DFT results

Task: estimate the PBEsol result for the (110) facet of L21 Ru₂TiSn (8.8 Å thin film).
Answer: surface energy 2.26 J/m²

Task: estimate the optB86b-vdW result for the (110) facet of molybdenum (11.2 Å thin film) (remark: doubtful: it includes the strain energy of another functional's geometry).
Answer: surface energy 3.21 J/m²
Measurements on Mo (Im-3m) find a mean surface energy of 1.96 J/m² (at melting point).

Q: What does r2SCAN give for the (110) facet of rutile germanium(IV) oxide (P4₂/mnm) (15.7 Å thin film)?
A: The surface energy is 1.20 J/m².

Q: What does PET-MAD-S 1.6 (machine-learned potential) give for the (100) facet of ordered Cs₀.₅Li₀.₅Br (P4/nmm) (15.7 Å thin film)?
A: The surface energy is 0.19 J/m².

Task: estimate the rigid-ion Morse (force field) result for the (100) facet of zirconium(IV) oxide (C2/m) (19.0 Å thin film).
Answer: surface energy 1.48 J/m²
When ZrO2 (monoclinic, P21/c) is measured, the mean surface energy is 2.9 J/m² (surface enthalpy, hydrated surface, averaged over facets, calorimetry on nanoparticles).

Q: What does PBEsol give for the (112̄0) facet of GaBSb₂ (R3m) (4.0 Å thin film)?
A: The surface energy is 0.49 J/m².

Task: estimate the LDA result for the (100) facet of InGaAlAs₃ (Imm2) (6.2 Å thin film) (remark: doubtful: it includes the strain energy of another functional's geometry).
Answer: surface energy 0.84 J/m²

Task: estimate the PBE result for the (112̄0) facet of BaAg₂S₂ (P3̄m1) (8.6 Å thin film) (remark: doubtful: it includes the strain energy of another functional's geometry).
Answer: surface energy 0.40 J/m²

Task: estimate the PBE result for the (010) facet of RbO (Immm) (11.9 Å thin film) (remark: doubtful: it includes the strain energy of another functional's geometry).
Answer: surface energy 0.23 J/m²

Q: What does MS2 give for the (001) facet of B1 aluminium arsenide (7.9 Å thin film) (remark: doubtful: it includes the strain energy of another functional's geometry)?
A: The surface energy is 0.61 J/m².

Q: What does PBE+D3(BJ) give for the (100) surface of In2AlSb3 (I-4m2) (9.1 Å film) (remark: doubtful: it includes the strain energy of another functional's geometry)?
A: The surface energy is 0.62 J/m².

Q: What does PET-OMat-S (machine-learned potential) give for the (0001) facet of W₄Cr (R3̄m) (9.0 Å thin film)?
A: The surface energy is 3.71 J/m².

Q: What does PBE+D4 give for the (001) surface of LaLuO3 (P21/m) (13.3 Å film) (remark: doubtful: it includes the strain energy of another functional's geometry)?
A: The surface energy is 1.92 J/m².

Q: What does PBEsol give for the (0001) facet of ordered Hf₀.₂₅Zr₀.₇₅ (P6₃/mmc) (7.6 Å thin film)?
A: The surface energy is 1.81 J/m².

Task: estimate the SevenNet-l3i5 (machine-learned potential) result for the (112̄0) facet of ordered Ta₀.₅Nb₀.₅C (R3̄m) (7.8 Å thin film).
Answer: surface energy 2.52 J/m²

Task: estimate the revTPSS result for the (0001) facet of akimotoite (magnesium metasilicate) (R3̄) (18.3 Å thin film) (remark: doubtful: it includes the strain energy of another functional's geometry).
Answer: surface energy 1.15 J/m²